First-principles data

LiAuS (lithium gold sulfide) in Fddd, No. 70 by r2SCAN+D4 → smallest energy separation to the next band among states near the valence band maximum 0.09 eV, smallest principal effective mass of holes 0.31 m0, effective hole mass m_h* along the direction of largest mass 4.64 m0, splitting between the top two valence bands at the VBM 0.15 eV, limited density-of-states mass m_de for electrons 0.23 m0
CaAuAs (calcium gold arsenide) in F-43m, No. 216, temperature: 300, doping: 20 by r2SCAN meta-GGA → n-type conductivity mass at 300 K and a doping level of 10²⁰ cm⁻³ 0.24 m0, Fermi surface complexity factor at 300 K for an electron concentration of 10²⁰ cm⁻³ 7.8, n-type PF_max (best axis, 300 K, τ = 10 fs) 16.5 μW/(cm K²), conductivity effective mass at a hole concentration of 10²⁰ cm⁻³ and 300 K 0.32 m0, complexity factor (p-type, 10²⁰ carriers/cm³, 300 K) 1.2
Ba3In2Ge2 (barium indium germanide) in Immm, No. 71 by r2SCAN meta-GGA → average volume per atom 34.7 A^3/atom
Ba2Au4H in P-6m2 by phonons alone in r2SCAN, at 300 K → electron mean free path at 300 K 10.3 nm
rock-salt NbC in Fm-3m by r2SCAN meta-GGA → K_0 313 GPa, shear modulus of elasticity 215 GPa, modulus of elasticity in tension 524 GPa [expt.: bulk modulus = 307 GPa (initial value from lattice parameter compression, shock-based marker pressure scale, high-pressure X-ray diffraction), shear modulus = 182 GPa, Young's modulus = 580 GPa]
Cu2S4Sb in P-3m1, No. 164 by linear response in PBEsol → electron-phonon coupling constant λ 0.51
Cs2SnBiAs (cesium tin bismuth arsenide) in Pbam, No. 55 by HSE06 hybrid DFT → theoretical lowest direct bandgap 1.11 eV
Hf3N (hafnium nitride) in R-3c, No. 167 by DFT (PBEsol) → electrical resistivity at 300 K 58.4 μΩ·cm
Th2SiC in R-3m by r2SCAN meta-GGA → magnetic moment 0.00 μ_B/atom
Ti-Rh compound Ti3Rh5 in Pbam, No. 55 by r2SCAN meta-GGA → magnetic moment 0.00 μ_B/atom
ClIO2Sc2 in P4mm, No. 99 by r2SCAN+D4 → density ρ 4.22 g/cm^3, decomposition energy (negative if stable) 82 meV per atom
SrCaZr2O6 (strontium calcium zirconium oxide) in Pmn2_1, No. 31 by r2SCAN meta-GGA → density ρ 5.03 g/cm^3, decomposition energy (negative if stable) 9 meV per atom, cohesive energy per atom 6.82 eV per atom
LiAc3AlS7 (lithium actinium aluminum sulfide) in P6_3, No. 173 by r2SCAN meta-GGA → TDDFT reflectance at 58.4 nm 8.3 %, TDDFT reflectance at 30.4 nm 0.39 %, 1/α at 58.4 nm (TDDFT) 10.3 nm, 1/α at 30.4 nm (TDDFT) 134.9 nm, 1/e absorption depth at 30.4 nm normalised to that at 58.4 nm 13.1
Pd-Cd-Pb compound Pd3CdPb2 in P6/mmm, No. 191 by r2SCAN meta-GGA → average volume per atom 21.6 A^3/atom
LiInMo3O8 (lithium indium molybdenum oxide) in P3m1, No. 156 by r2SCAN+U → quadrupole coupling constant C_Q of ⁷Li 0.154 MHz
Br2O4Sr3Te in Amm2, No. 38 by r2SCAN meta-GGA → density ρ 4.75 g/cm^3, decomposition energy (negative if stable) -3 meV per atom, cohesive energy per atom 4.62 eV per atom
CsNaSe in P63/mmc by r2SCAN meta-GGA → formation enthalpy -1.25 eV per atom
LiIrSi4 in I4/mcm by r2SCAN meta-GGA → density ρ 6.19 g/cm^3, cohesive energy per atom 4.90 eV per atom, total density of states (TDOS) at E_F 0.064 per eV per atom
Lu3YMg2B4 (lutetium yttrium magnesium boride) in P-3m1, No. 164, element: Y by r2SCAN, initial state alone → mean initial-state E_B(Y 3d5/2) 155.48 eV, site-to-site spread (max − min) of Y 3d5/2 binding energies in the initial-state approximation 0.00 eV
Li-Mg-Pd compound LiMgPd2 in P4/mmm, No. 123 by DFT (PBEsol) → lowest principal resistivity ρ_min at 300 K (phonon scattering only) 2.86 μΩ·cm, maximum-to-minimum directional resistivity ratio 1.02, ρ_ph(77 K) from Ziman's resistivity formula 0.48 μΩ·cm, temperature coefficient of the phonon-limited resistivity at 300 K 0.37 % per K, τ_Drude(300 K) 40.5 fs, Drude plasma frequency ω_p from PBEsol 6.45 eV
Ti2GaN in P63/mmc by r2SCAN meta-GGA → density ρ 5.78 g/cm^3, decomposition energy (negative if stable) -42 meV per atom, cohesive energy per atom 5.57 eV per atom, total density of states (TDOS) at E_F 0.41 per eV per atom [expt.: density = 5.73 g/cm³ (hexagonal, from lattice parameters)]
lithium antimonate in Pnna, No. 52 by evGW0 → theoretical energy gap 5.42 eV
SnCl3 (tin chloride) in R-3, No. 148 by r2SCAN+rVV10 → magnetic moment 0.00 μ_B/atom
Pt-Ga-Al compound Pt4Ga3Al in R3, No. 146 by r2SCAN meta-GGA → density ρ 14.28 g/cm^3, decomposition energy (negative if stable) 26 meV per atom, cohesive energy per atom 5.14 eV per atom, total density of states (TDOS) at E_F 0.20 per eV per atom
Be2SiS4 in I-4 by r2SCAN meta-GGA → density ρ 2.44 g/cm^3, decomposition energy (negative if stable) 56 meV per atom, cohesive energy per atom 4.41 eV per atom
β-molybdenum diboride by r2SCAN meta-GGA → solar absorptance of a flat surface 43 %, plasmonic quality factor −ε_1/ε_2 at 450 nm 0.00, spectral reflectance at 450 nm 42 %, polarization-dependent reflectance difference (450 nm) 13 points
Cs2GaF5 (cesium gallium fluoride) in P4/mmm, No. 123 by r2SCAN meta-GGA → static relative permittivity 5.8
NiAs2O6 in P-31m by r2SCAN+U → average volume per atom 9.8 A^3/atom
AsITe4 in P3m1, No. 156 by r2SCAN+rVV10 → average volume per atom 32.9 A^3/atom
ClKO2S in P2_1, No. 4 by r2SCAN meta-GGA → magnetic moment 0.00 μ_B/atom
SrBe3O4 (strontium beryllium oxide) in R3, No. 146 by r2SCAN meta-GGA → density ρ 3.62 g/cm^3, decomposition energy (negative if stable) 83 meV per atom, cohesive energy per atom 5.98 eV per atom
Nb-V-Ru compound Nb2VRu3 in Pmma, No. 51 by r2SCAN+rVV10 → frequency ν_NQR of the highest ⁵¹V NQR transition 0.35 MHz